First-principles data

Al3BC3 (P-3c1)
functional: hybrid DFT (HSE06)
calculated electronic band gap: 2.59 eV

Cu₂ThZrN₂Se₂ (Pmma, #51)
functional: hybrid DFT (HSE06)
calculated electronic band gap: 1.56 eV